{"compound": "K3AlC6", "space_group": "Pm-3m", "method": "r2SCAN meta-GGA", "density ρ [g/cc]": 1.98, "E_coh [eV atom⁻¹]": 4.93}